Simulation summary

compound; case; method; remark; result
H-terminated Si(100)-(2×1) (initially one H per dimer atom) with 1.7 H atoms per nm² replaced by Cl; recoil ejection of SiCl from the surface, SiCl with 3 Si-Si bonds to the surface given a translational kick straight out along the normal, its Si starting 1.95 Å under the highest atom, in a 1.18 nm² cell at 0 K; r2SCAN molecular dynamics; not checked against measurements; "estimated residual outward kinetic energy of SiCl after escape, for a recoil energy of 10.16 eV 0.26 eV; estimated residual outward kinetic energy of SiCl after escape, for a recoil energy of 10.48 eV 0.74 eV; estimated residual outward kinetic energy of SiCl after escape, for a recoil energy of 11.41 eV 2.92 eV"
Si0.5Ge0.5(100)-(2×1), with one H on each dimer atom, then modified (H replaced by Cl: 4.9 per nm²); recoil ejection of SiCl from the surface, kick along the outward normal to the group SiCl as a whole, which has 3 Si-Ge bonds to the surface and whose Si lies 2.03 Å below the highest atom, 1.22 nm² cell at 0 K; r2SCAN molecular dynamics; not checked against measurements; "estimated residual outward kinetic energy of SiCl after escape, for a recoil energy of 7.965 eV 0.38 eV; estimated residual outward kinetic energy of SiCl after escape, for a recoil energy of 8.403 eV 0.86 eV"